DFT results

Calculations on the Ca_Al–v_O complex in corundum (Al2O3) (lowest-energy configuration for each charge state) with DD-r2SCAN (remark: not checked against measurements) yield a relaxation volume in charge state -1 with the Fermi level at the valence band maximum of 9.5 Å³, a V_rel (q = -1, E_F = CBM) of 1.4 Å³, a strain derivative of the defect formation energy, dE_f/dε, for biaxial tension in the (001) plane, q = -1, E_F at the VBM of -411 meV/%, a minimum ∂E_form/∂ε over orientations, uniaxial tension along [100] with lateral relaxation, charge state -1, Fermi level at E_v of -147 meV/% and an upper limit over orientations of the formation energy vs. tensile strain slope, uniaxial stress along [100], charge -1, Fermi energy at the valence band edge of -140 meV/%.
Calculations on Ga on Si's site next to Sc on Si's site in 4H-SiC (space group P63mc) (in its lowest form at each charge) with DD-r2SCAN (remark: the spin is unsure; not checked against measurements) yield a relaxation volume of the defect with charge 0 of 12.9 Å³, a dE_f/dε for biaxial strain in the (001) plane, tension positive, q = 0 of -419 meV/%, a lowest slope of formation energy vs. tensile strain among defect orientations, uniaxial stress along [100], charge 0 of -169 meV/% and a strain sensitivity of the defect formation energy under [100] uniaxial tensile stress, signed maximum over orientations (q = 0) of -166 meV/%.